Within RPBE//r2SCAN+rVV10, the removal of one surface atom as SiF(g) on silicon (100)-(2×1) with a single bromine on each dimer atom, after 3.4 Br per nm² are replaced by fluorine (surface unit cell of 1.18 nm²) (remark: not checked against measurements; an upper bound) is found to have an energy required for removal at the least strongly held site found, any ligands being taken from the surface of 5.14 eV.

gaseous SbMe2(OiPr) (name: isopropoxodimethylantimony) was studied in CCSD(T)//ωB97X-D3(BJ) (remark: not checked against measurements; the ion is at best metastable), where its adiabatic electron affinity equals -0.18 eV and its anion vertical electron detachment energy (VEDE) equals 0.44 eV.